Calculated properties

formula & space group & case & functional & remark & substitution energy [eV] \\
\hline
CuPt-ordered Ga0.5Al0.5As & - & Sb on the As site (Sb_As) (next to 1 Al and 3 Ga), sublattice concentration 1/14 & r²SCAN & doubtful: it includes the strain energy of another functional's geometry & 0.73 \\
rhombohedral AsSbSTe2 & R3m & P on the S site (P_S), sublattice concentration 1/7 & optB86b-vdW & doubtful: it includes the strain energy of another functional's geometry & 0.76 \\